Computed values

r²SCAN+rVV10 gives monoclinic Ca2LaSe4Y (P2/m) a Ca–Se nearest-neighbor distance of 2.89 Å, an Y–Se nearest-neighbor distance of 2.93 Å and a La–Se nearest-neighbor distance of 3.01 Å.

r2SCAN gives monoclinic Rb2HPO4·2H2O (P21/c) a H–O nearest-neighbor distance of 0.98 Å, a P–O nearest-neighbor distance of 1.53 Å and a Rb–O nearest-neighbor distance of 2.83 Å.